Simulation summary

| formula | case | method | remark | result |
|---|---|---|---|---|
| hydroxylated bixbyite In2O3(111) (3.4 bridging OH per nm²) with adsorbed SiCl4 | coverage 0.56 per nm², reacted: split into SiCl3 (on O) and Cl (on In), 1 Si-Cl bond opened | rev-vdW-DF2//r2SCAN+rVV10 | not checked against measurements; other products may be lower | energy change on reactive adsorption of the gas-phase molecule (negative if exothermic) -2.39 eV |
| gaseous RuF(CO)⁻ | triplet, anion of: carbonylfluororuthenium | ωB97M-V//ωB97X-D3(BJ) | the singlet is spin-contaminated, so the true gap is probably about twice this | singlet–triplet electronic energy gap (ES − ET) 0.31 eV |
| gas-phase reaction SiCl4 + H2O → SiCl3(OH) + HCl | - | PBE0-D3(BJ) | - | reaction enthalpy at 298 K -14.8 kJ mol⁻¹; reaction entropy at 298 K and 1 bar 18 J/(mol K) |
| rutile TiO2 supercell (8 formula units) with 5 Ge substituting for Ti | one quasi-random cell, stress-free, space group Immm | DD-PBE0 on r2SCAN+rVV10 geometries | not checked against measurements | calculated band gap 3.44 eV |
| gas-phase reaction Sn(NEtMe)2 → SnH(NEtMe) + MeN=CHMe | - | r2SCAN-D4//PBE0-D3(BJ) | not checked against measurements | reaction enthalpy at 298 K 111.8 kJ mol⁻¹ |
| gaseous di-sec-butylamine (HNsBu2) | C atom (bonded to 2 H and 2 C; one of 2 alike), molecule in vacuo | r2SCAN+rVV10 | - | minimum bond distance r_min(C–H) 1.09 angstrom; longest C-H bond distance 1.10 angstrom; shortest C–C bond 1.52 angstrom; maximum bond distance r_max(C–C) 1.53 angstrom |
| CoF2 on the Si-terminated (111) surface of CoSi2 | - | RPBE//rev-vdW-DF2 | the same calculation in rev-vdW-DF2 missed its lab check on binding energies; some starts fell apart, so it may be short-lived | harmonic Gibbs free energy of adsorption at 10 Pa and 200 °C -0.89 eV; harmonic Gibbs free energy of adsorption at 10 Pa and 300 °C -0.63 eV; harmonic Gibbs free energy of adsorption at 10 Pa and 400 °C -0.38 eV |
| hydroxylated α-cristobalite SiO2(101) with 4.9 single silanols per nm² | reaction O-BCl2* + H2O + H2O → O-BCl(OH)* + HCl + H2O (co-reactant's ligand exchange; following O-H* + BCl3 → O-BCl2* + HCl; the grafted B is bonded to one O of the surface), cell cross-section 1.63 nm² parallel to the surface | RPBE//r2SCAN+rVV10 | not checked against measurements | E_coads of both molecules before reaction, negative = bound -0.78 eV; energy of reaction between isolated reactants and isolated products -0.50 eV; overall reaction energy at the best site found, separated reactants to separated products -0.52 eV; reaction energy ΔE, separated reactants → adsorbed products (before desorption) -0.87 eV; desorption energy E_des of both volatile products 0.37 eV |